We ran r²SCAN on lanthanum iron boride (LaFe4B4) (P42/n, no. 86) and found that its shortest B–B distance is 1.76 Å, its nearest-neighbour Fe–B distance is 2.02 Å and its nearest-neighbour La–B distance is 2.82 Å.
We ran r2SCAN+U on cesium sodium plutonium chloride (Cs3NaPu2Cl9) (P-3m1, no. 164) and found that its nearest-neighbour Pu–Cl distance is 2.73 Å, its nearest-neighbour Na–Cl distance is 2.74 Å and its nearest-neighbour Cs–Cl distance is 3.82 Å.
When C6H7BrO4 (P-1, no. 2) is calculated with r2SCAN+rVV10, the nearest-neighbour H–O distance is 1.01 Å, the nearest-neighbour C–H distance is 1.09 Å, the nearest-neighbour C–O distance is 1.19 Å, the shortest C–C distance is 1.50 Å and the nearest-neighbour C–Br distance is 1.96 Å.
When Ba7Ge6 (Pnma) is calculated with r²SCAN, the shortest Ge–Ge distance is 2.51 Å and the nearest-neighbour Ba–Ge distance is 3.28 Å.
When Ca3Ni2Si4O14 (C2/c, no. 15) is calculated with r2SCAN+U, the nearest-neighbour Si–O distance is 1.60 Å, the nearest-neighbour Ni–O distance is 1.83 Å and the nearest-neighbour Ca–O distance is 2.27 Å.
We ran r2SCAN+U on RbPuO3Cl (P21/m, no. 11) and found that its nearest-neighbour Pu–O distance is 1.77 Å, its nearest-neighbour Rb–O distance is 2.84 Å and its nearest-neighbour Cl–O distance is 2.94 Å.
When titanium tantalum nitride (Ti3TaN2) (Cmcm, no. 63) is calculated with r²SCAN, the nearest-neighbour Ti–N distance is 2.06 Å and the nearest-neighbour Ta–N distance is 2.10 Å.
When mercury ruthenium fluoride (Hg2RuF6) (C2/m, no. 12) is calculated with r2SCAN+rVV10, the nearest-neighbour Ru–F distance is 1.88 Å and the shortest Hg–Hg distance is 2.73 Å.
When BiCu2O2(AsO4) (Pnma) is calculated with r²SCAN, the nearest-neighbour As–O distance is 1.67 Å, the nearest-neighbour Cu–O distance is 1.91 Å and the nearest-neighbour Bi–O distance is 2.23 Å.
When yttrium gold aluminum germanide (YAuAl4Ge2) (R-3m, no. 166) is calculated with r²SCAN, the nearest-neighbour Au–Al distance is 2.56 Å, the nearest-neighbour Al–Ge distance is 2.58 Å and the nearest-neighbour Y–Ge distance is 2.98 Å.
We ran r²SCAN on LaFe12B6 (R-3m) and found that its nearest-neighbour Fe–B distance is 2.06 Å and its nearest-neighbour La–B distance is 3.07 Å.
When potassium lithium indium bromide (K2LiInBr6) (P21/c, no. 14) is calculated with r2SCAN+rVV10, the nearest-neighbour In–Br distance is 2.68 Å, the nearest-neighbour Li–Br distance is 2.72 Å and the nearest-neighbour K–Br distance is 3.25 Å.
We ran r²SCAN on SrCuV2O7 (Pnma) and found that its nearest-neighbour V–O distance is 1.61 Å, its nearest-neighbour Cu–O distance is 1.93 Å and its nearest-neighbour Sr–O distance is 2.53 Å.
We ran r²SCAN on Na2CeSbS4 (P2/m, no. 10) and found that its nearest-neighbour Sb–S distance is 2.77 Å, its nearest-neighbour Ce–S distance is 2.85 Å and its nearest-neighbour Na–S distance is 2.91 Å.
We ran r²SCAN on CaZr(PO4)2 (Pnma) and found that its nearest-neighbour P–O distance is 1.51 Å, its nearest-neighbour Zr–O distance is 2.05 Å and its nearest-neighbour Ca–O distance is 2.26 Å.
We ran r²SCAN on intermetallic Ca2MgIr2Sn3 (Cm, no. 8) and found that its nearest-neighbour Ir–Sn distance is 2.70 Å, its nearest-neighbour Mg–Ir distance is 2.74 Å and its nearest-neighbour Ca–Ir distance is 2.96 Å.
We ran r²SCAN on intermetallic NiCuBi (P4/nmm, no. 129) and found that its nearest-neighbour Ni–Cu distance is 2.50 Å and its nearest-neighbour Ni–Bi distance is 2.71 Å.
We ran r²SCAN on lanthanum palladium indium germanide (La7Pd5In6Ge3) (P-6, no. 174) and found that its nearest-neighbour Pd–Ge distance is 2.55 Å, its nearest-neighbour Pd–In distance is 2.79 Å, its nearest-neighbour La–Pd distance is 3.07 Å and its nearest-neighbour La–Ge distance is 3.16 Å.
When magnesium cobalt silicide (Mg2Co3Si) (P63/mmc, no. 194) is calculated with r²SCAN, the shortest Co–Co distance is 2.37 Å, the nearest-neighbour Co–Si distance is 2.41 Å and the nearest-neighbour Mg–Co distance is 2.79 Å.
We ran r2SCAN+rVV10 on rubidium lead iridium chloride (RbPbIrCl6) (P-31c, no. 163) and found that its nearest-neighbour Ir–Cl distance is 2.36 Å, its nearest-neighbour Pb–Cl distance is 2.90 Å and its nearest-neighbour Rb–Cl distance is 3.20 Å.
When rubidium thallium neptunium fluoride (RbTlNpF6) (P-31c, no. 163) is calculated with r²SCAN, the nearest-neighbour Np–F distance is 2.17 Å, the nearest-neighbour Tl–F distance is 2.79 Å and the nearest-neighbour Rb–F distance is 2.86 Å.
When intermetallic Sr2PtGa (R3m, no. 160) is calculated with r2SCAN+rVV10, the nearest-neighbour Pt–Ga distance is 2.53 Å, the nearest-neighbour Sr–Ga distance is 3.24 Å and the nearest-neighbour Sr–Pt distance is 3.24 Å.
We ran r2SCAN+rVV10 on francium mercury arsenide (FrHgAs) (P63/mmc, no. 194) and found that its nearest-neighbour Hg–As distance is 2.65 Å and its nearest-neighbour Fr–Hg distance is 3.94 Å.
We ran r²SCAN on Ta3W2Mo (Cmmm) and found that its nearest-neighbour Ta–Mo distance is 2.78 Å and its nearest-neighbour Ta–W distance is 2.79 Å.
When RbAg(SO4)2 (P-1) is calculated with r²SCAN, the nearest-neighbour S–O distance is 1.44 Å, the nearest-neighbour Ag–O distance is 2.02 Å and the nearest-neighbour Rb–O distance is 3.00 Å.
When RbPbYTe3 (P21/m) is calculated with r2SCAN+rVV10, the nearest-neighbour Pb–Te distance is 2.94 Å, the nearest-neighbour Y–Te distance is 3.04 Å and the nearest-neighbour Rb–Te distance is 3.59 Å.
We ran r2SCAN+rVV10 on potassium beryllium gallium chloride (KBe2GaCl6) (C2/c, no. 15) and found that its nearest-neighbour Be–Cl distance is 1.95 Å, its nearest-neighbour Ga–Cl distance is 2.97 Å and its nearest-neighbour K–Cl distance is 3.23 Å.
When intermetallic InAl5 (P4/mmm, no. 123) is calculated with r²SCAN, the shortest Al–Al distance is 2.81 Å and the shortest In–In distance is 2.93 Å.
We ran r²SCAN on intermetallic Ca3Zn2Sn3 (Cmcm, no. 63) and found that its nearest-neighbour Zn–Sn distance is 2.73 Å, its nearest-neighbour Ca–Zn distance is 3.24 Å and its nearest-neighbour Ca–Sn distance is 3.27 Å.
When C5H6AgN3O2 (Fdd2, no. 43) is calculated with r2SCAN+rVV10, the nearest-neighbour C–H distance is 1.09 Å, the nearest-neighbour C–N distance is 1.16 Å, the nearest-neighbour C–O distance is 1.25 Å, the nearest-neighbour O–N distance is 1.25 Å and the nearest-neighbour Ag–N distance is 2.07 Å.
When intermetallic Sc2ZnGa2 (C2/m, no. 12) is calculated with r²SCAN, the nearest-neighbour Zn–Ga distance is 2.44 Å and the nearest-neighbour Sc–Ga distance is 2.84 Å.
When intermetallic WNi2Rh3 (Cmmm, no. 65) is calculated with r²SCAN, the nearest-neighbour Ni–Rh distance is 2.58 Å and the nearest-neighbour W–Rh distance is 2.63 Å.